DFT results

r2SCAN run on YAl2Sn [P4/mmm] finished: interband contribution to ε_2 at 0.5 eV = 67, interband contribution to ε_2 at 0.75 eV = 39, interband contribution to ε_2 at 1 eV = 28, interband contribution to ε_2 at 1.25 eV = 23, interband contribution to ε_2 at 1.5 eV = 22, interband contribution to ε_2 at 2 eV = 24
r2SCAN run on YbCoGe2 [Cmcm] finished: interband contribution to ε_2 at 3 eV = 11, interband contribution to ε_2 at 5 eV = 9.4
r2SCAN run on Sr4PtAu3 [Pmm2] finished: interband contribution to ε_2 at 3 eV = 9.2, interband contribution to ε_2 at 5 eV = 4.3
r2SCAN run on MnPtAl [P63/mmc] finished: interband contribution to ε_2 at 0.5 eV = 44, interband contribution to ε_2 at 0.75 eV = 28, interband contribution to ε_2 at 1 eV = 15, interband contribution to ε_2 at 1.25 eV = 15, interband contribution to ε_2 at 1.5 eV = 13, interband contribution to ε_2 at 2 eV = 17
r2SCAN run on Ca3Ag2Au9 [Immm] finished: interband contribution to ε_2 at 3 eV = 6.9, interband contribution to ε_2 at 5 eV = 4.6
r2SCAN run on Pd2InSe3 [P-3m1] finished: interband contribution to ε_2 at 0.5 eV = 64, interband contribution to ε_2 at 0.75 eV = 41, interband contribution to ε_2 at 1 eV = 27, interband contribution to ε_2 at 1.25 eV = 23, interband contribution to ε_2 at 1.5 eV = 20, interband contribution to ε_2 at 2 eV = 19
r2SCAN run on YHfCu2 [P4/mmm] finished: interband contribution to ε_2 at 3 eV = 8.6, interband contribution to ε_2 at 5 eV = 8.8
r2SCAN run on Ir4InSb12 [Im-3] finished: interband contribution to ε_2 at 3 eV = 31, interband contribution to ε_2 at 5 eV = 11